Computed values

gaseous [GaBr3]2, name: gallium tribromide dimer | r²SCAN-D4//ωB97X-D3(BJ) (remark: this method's mean absolute error is over its lab check's limit) | vertical ionization energy 9.61 eV
α-cristobalite SiO2(101) with 4.9 single silanols per nm², reaction O-HfBr3* + H2S → O-HfBr2(SH)* + HBr (co-reactant's ligand exchange; following O-H* + HfBr4 → O-HfBr3* + HBr; the grafted Hf is bonded to one O and one OH of the surface), 1.63 nm² cell | r²SCAN+rVV10 (remark: this method missed its lab check on barriers) | barrier height referenced to the adsorbed state 0.96 eV | E_TS − E(separated reactants) 0.44 eV | reverse activation barrier measured from the adsorbed final state 0.12 eV | energetic span δE, max(E_j − E_i) with state j after state i, desorption included 1.20 eV
HCOOH(ads) on Cl-precovered Rh(111) with an Cl areal density of 6.0 × 10^14 cm⁻², supercell area of 1.01 nm² | rev-vdW-DF2 | sum of net atomic Bader charges over the adsorbate 0.02 e | work function change upon adsorption, ΔΦ -0.45 eV | harmonic ν_max of the adsorbate 3029 cm⁻¹
Ge(GeH3)3–OH + H3PO4 reaction in water (Ge–O cleavage, cluster model of Ge), 3 added explicit waters, c(etchant) = 1 mol/L, along the associative path | ωB97M-V/C-PCM//B3LYP-D4 (remark: this method missed its lab check; rough, as its top isn't a saddle) | overall free-energy barrier ΔG‡ (25 °C, largest climb from the reactants or any earlier minimum) 69.7 kJ/mol | base-10 logarithm of the per-bond Eyring rate in s⁻¹ at 25 °C and an etchant concentration of 1 mol L⁻¹ 0.6
CF4 on an initially clean (100) surface of MgO, molecular adsorption, coverage 0.71 nm⁻² | HSE06-D3//r²SCAN+rVV10 (remark: not checked against measurements) | E_ads (negative for stable adsorption) -0.23 eV
beta-Si3N4, O at an interstitial site (O_i), charge +1, spin 1/2, about C1 symmetry, nucleus: Si with 1 O at 1.66 Å and 3 N at 1.68 to 1.70 Å, 2.73 Å from the atom with the most spin | HSE (remark: the isotropic part lacks core polarization) | smallest-magnitude principal value of the ²⁹Si hyperfine tensor -28.9 MHz | intermediate-magnitude principal value of the ²⁹Si hyperfine tensor -29.5 MHz | ²⁹Si principal hyperfine coupling constant of largest magnitude -42.1 MHz
SiF2 adsorbed on Co/Si-terminated CoSi2(110) | detailed balance with unit sticking on RPBE//rev-vdW-DF2 (remark: the same calculation in rev-vdW-DF2 missed its lab check on binding energies) | common logarithm of the desorption rate coefficient k_des in s⁻¹ at 200 °C 1.6 | common logarithm of the desorption rate coefficient k_des in s⁻¹ at 300 °C 4.2 | common logarithm of the desorption rate coefficient k_des in s⁻¹ at 400 °C 6.0
BH2Cl adsorbed on Mo(110) | optB88-vdW//rev-vdW-DF2 (remark: the same calculation in rev-vdW-DF2 missed its lab check on binding energies) | adsorption Gibbs free energy ΔG_ads(T, p) at T = 200 °C and p = 10 Pa, harmonic approximation -1.32 eV | adsorption Gibbs free energy ΔG_ads(T, p) at T = 300 °C and p = 10 Pa, harmonic approximation -1.06 eV | adsorption Gibbs free energy ΔG_ads(T, p) at T = 400 °C and p = 10 Pa, harmonic approximation -0.80 eV
missing O atom with F added, near the boundary of amorphous HfO2 on amorphous In2O3, z = 1.0 Å into amorphous HfO2, with z = 0 at interface 1 | HSE (remark: one site in one model; shallow levels aren't counted) | equilibrium charge state over the entire bandgap of amorphous In2O3 1 e
gas-phase reaction B(iBu)Cl2 → BCl2 + iBu | a collision-limit estimate on r²SCAN-D4//PBE0-D3(BJ) (remark: not checked against measurements) | log10 of an upper bound on the high-pressure rate constant in s⁻¹ at 200 °C -23.9 | log10 of an upper bound on the high-pressure rate constant in s⁻¹ at 300 °C -16.3 | log10 of an upper bound on the high-pressure rate constant in s⁻¹ at 400 °C -10.9
H/Si(110) (H-capped everywhere but the reacting site), band of the bend of GeH bonded to Si (one mode per cell) at the reacting site after the step GeH3* → GeH* + H2(g) (at two bonded surface atoms (Si-GeH3 and Si-H)), 1.3 nm² surface cell | GGA-PBEsol (remark: not checked against measurements; the product may have lower forms; rough, from few k-points) | IR band intensity per simulation cell (sum over both field directions parallel to the surface) 20 km/mol
MoSi2, (2 1 -1) surface, C11b structure, unreconstructed, vicinal to (110), second lowest-energy edge termination in PBEsol at midway chemical potentials, whose least coordinated atom is Si with 5 neighbours, with 1 more Si atom per period than the crystal and its terraces would have | r²SCAN+rVV10 on rescaled PBEsol geometries (remark: not checked against measurements) | workfunction 5.14 eV
Al2O3 in the amorphous state, reaction Al-O + NH3 → Al-NH2 + H-O of one molecule with one Al-O bond, site selected for a low-lying product state, Al–O distance 1.75 Å, first shell of 4 O for the attacked Al and 2 Al for the leaving O, Al–O–Al = 141° | PBE0-D3(BJ) on r²SCAN+rVV10 geometries (remark: a learned potential made the glass) | calculated gamma-point energy gap of the simulation cell before exposure to the molecule 6.23 eV
SiH3(NEt2) adsorbed on bare NiSi(010), in the setting Pnma, whose b is the shortest axis, molecular adsorption, coverage 0.89 nm⁻² | vdW-DF2 (remark: the thin slab distorts; the surface is metastable, as it has a lower form) | minimum Si-Ni distance between adsorbate Si and surface Ni 2.27 angstrom
gaseous PH2(CF3), name: (trifluoromethyl)phosphine | ωB97X-D3(BJ) | central atom–ligand distance d(P–H) 1.414 angstrom | P–C distance 1.878 angstrom | smallest C–P–H bond angle 93 degrees | maximum C–P–H valence angle 94 degrees | ∠H–P–H 94 degrees
otherwise H-covered Si(001)-2×1, reaction SiH2Cl2(g) → SiH2Cl* + Cl* (dissociative adsorption) at neighbouring atoms of two dimers in one row (bare Ge and bare Ge), 2.36 nm² cell | r²SCAN+rVV10 | d(Si-Ge) of the new bond, product 2.38 angstrom | d(Cl-Ge) of the new bond, product 2.19 angstrom